O vacancy near the amorphous HfO2/amorphous Al2O3 interface, d = 0.5 Å from interface 2 into a-Al2O3, first shell 2 Al / 1 Hf; r2SCAN (remark: one site in one model; a nearby site is lower; a lower state of another sort isn't counted; not converged with the cell's size; a lower structure may be missing; the same calculation in HSE06 missed its lab check); disproportionation energy U_eff for 2 D^q → D^(q+1) + D^(q−1), q = +1 -0.05 eV
post-reactive complex for Al(CH3)3 + BH3 → AlH(CH3)2 + BH2CH3 (ligand exchange, gas phase), total electron spin 0; r²SCAN-D4//ωB97X-D3(BJ) (remark: not checked against measurements); 298 K enthalpy referenced to the isolated reactants -171.1 kJ mol⁻¹
the aqueous cleavage of the Si-Si bond of Si(SiH3)2(OH)-SiH3 (a cluster model of silicon) by water (helped by NH3), 3 further explicit waters, etchant at 1 mol/L, associative path; LC-ωPBE-D3(BJ)/SMD//B3LYP-D4 (remark: this method missed its lab check; the change with temperature is unreliable; rough, as its top isn't a saddle); log10 k (Eyring, per bond, k in s⁻¹, 80 °C, 1 M etchant) -2.5
α-cristobalite SiO2(101) at a single-silanol coverage of 4.9 groups/nm², etch step (*O)SiF3 + PF5(g) → *OPF4 + SiF4(g) (PF5 breaking the last Si-O back bond; once the site has reacted with 2 HF), cell area 1.63 nm²; r²SCAN+rVV10; energy of the highest occupied state of the initial slab, referenced to vacuum -8.26 eV; lowest unoccupied level of the slab relative to the vacuum level before reaction -1.62 eV; slab HOMO energy vs. vacuum after reaction, with any gas-phase product removed -8.16 eV; lowest unoccupied orbital energy ε_LUMO of the slab relative to E_vac (post-step, any volatile product removed) -1.54 eV
Au (space group Fm-3m), freestanding 1.19-nm-thick (111)-oriented thin film, 5-atomic-layer-thick film; PBEsol on rescaled r²SCAN geometries; g(EF), electronic density of states per atom at the Fermi level 0.303 states/(eV atom)
one W atom on free-standing monolayer h-BN with a divacancy; rev-vdW-DF2 on r²SCAN+rVV10 geometries (remark: not checked against measurements; assumes that the spin changes freely; leaving the opening costs more); cross-layer diffusion barrier starting at the landing site 0.89 eV
added chlorine atom in amorphous Ta2N, in one cell, at the highest saddle of the easiest endless path, with nearby atoms Ta 2.34, Ta 2.38, Ta 2.46, Ta 2.48, Ta 2.57, N 2.68, Ta 2.77, Ta 2.89 Å away; r2SCAN (remark: a learned potential made the glass; no mode is imaginary here, as the unstable one also moves the host); lowest of the three Cl vibrational frequencies with host atoms fixed 216 cm^-1; Cl local vibrational mode (LVM) frequency (middle of three, fixed host) 330 cm^-1; highest of the three normal-mode frequencies of chlorine in a rigid host 422 cm^-1
O⁻ formation via the gas-phase ion-pair process MgO + e → O⁻ + Mg⁺ + e; CCSD(T)//ωB97X-D3(BJ) (remark: not checked against measurements); thermochemical threshold at 0 K 8.43 eV
*AlHF → *AlH + *F on RuAl(100) (Al-terminated); rev-vdW-DF2 (remark: this method missed its lab check); reaction barrier measured from the adsorbed reactant 0.58 eV
gas-phase ion-pair formation e⁻ + Si(iBu)Cl3 → Si(iBu)Cl2⁺ + Cl⁻ + e⁻; B2GP-PLYP-D3(BJ)//ωB97X-D3(BJ) (remark: not checked against measurements); thermochemical threshold at 0 K 8.11 eV
monoclinic HfO2 (space group P21/c), Sn_Hf–H_i center, charge 0, spin 1/2, about C1 symmetry, nucleus: Sn with 6 O at 2.05 to 2.34 Å, part of the defect and with the most spin; r²SCAN on HSE06 geometries (remark: this charge is never the stable one; the isotropic part lacks core polarization); a_iso(¹¹⁹Sn) -27106 MHz; axial hyperfine parameter b(¹¹⁹Sn) in A∥ = a + 2b -67.7 MHz
tetragonal (P42/nmc) ZrO2 with N on 1.56% of the anion sites and F on 1.56% of the anion sites, stress-free, Zr32O62NF cell; r2SCAN (remark: not checked against measurements); mean optical dielectric constant 5.09